| formula | system | theory | remark | result |
|---|---|---|---|---|
| substitutional N on the O site in amorphous Ga-Zn-O (Ga:Zn = 1:5) | site: O, original bonds: Zn 1.90/1.95/1.99/2.06 Å, Fermi level: CBM, reference states: ½N2 and ½O2 | DFT (r2SCAN) | a learned potential made the glass; not checked against measurements, and a related check on crystals missed; one site in one model; the holes would rather be in the valence band | formation energy in charge state +1 5.75 eV |
| a-InGaZnO4 cooled at a rate of 3 × 10¹² K/s | O atom (bonded to 1 In and 3 Zn; 2.88 Å from the defect) at an O vacancy holding one H (charge +1; as H on metal; the missing O was bonded to 3 Ga; nearest metals Ga at 1.6 Å, Ga at 2.1 Å, Ga at 2.7 Å, Ga at 2.8 Å and In at 3.3 Å) | DFT (r2SCAN) | not checked against measurements; a learned potential made the glass; includes a lasting rearrangement of the glass; without the cell's charged background, about 0.2 eV higher per unit of positive charge; with the core hole its sign may differ | initial-state O 1s binding energy relative to the average for oxygen in the defect-free film -0.09 eV; initial-state ΔBE(O 1s) vs. the same atom without the defect -0.35 eV |